a-Al2O3 on a-InGaZnO4, Zn atom (bonded to 3 O at 1.92 to 2.22 Å and 1 Ga at 2.45 Å; 1.6 Å from the defect's centre; 0.7 Å into the amorphous InGaZnO4 from the interface) at an O vacancy (charge 0; 0.2 Å into the amorphous InGaZnO4 from the interface) in a stack
functional: DFT-HSE06
remark: one small model of the interface
q_Zn (IAO, ground state): 1.37 e

a-Al2O3 on a-In3GaZn2O8, Zn atom (bonded to 4 O at 1.90 to 2.02 Å; 3.4 Å from the defect's centre; 1.9 Å into the amorphous In3GaZn2O8 from the interface) at an O vacancy with added 2 H (charge +4; 2.3 Å into the amorphous In3GaZn2O8 from the interface) in a stack
functional: DFT-HSE06
remark: one small model of the interface; includes a wider rearrangement of the stack; an unsure alignment; the passivant doesn't stay bonded at the defect; the defect has rebonded away from its first site
q_Zn (IAO, ground state): 1.52 e